| crystal | method | remark | result |
|---|---|---|---|
| diffusion of tantalum in bulk copper | PBEsol | the same calculation in r2SCAN missed its lab check | E(substitutional Ta) − E(most stable Ta state there) 0.00 eV; energy of the Ta_Cu–v_Cu pair above the most favourable Ta configuration there 1.22 eV |
| Ta diffusion along the Σ5 (001) twist GB in fcc Rh | PBEsol | the same calculation in r2SCAN missed its lab check | E(substitutional Ta) − E(most stable Ta state there) 0.00 eV; energy of the Ta_Rh–v_Rh pair above the most favourable Ta configuration there 1.32 eV; relative energy of the Ta interstitial or interstitialcy, referenced to the most stable Ta state there 1.72 eV |